DFT results

Al2Mo5C3 in R-3m, lattice parameters set to Cr5Al2C3 values
functional: PBEsol+DMFT
largest lasting moment of a d shell in the paramagnet: 0.117 μB
largest instantaneous moment of a d shell: 1.725 μB
mass enhancement of the quasiparticles: 1.085